Computed values

r2SCAN+rVV10 run on Pd₅AgTe₂ (I4/mmm) finished: net moment = 0.00 μB per atom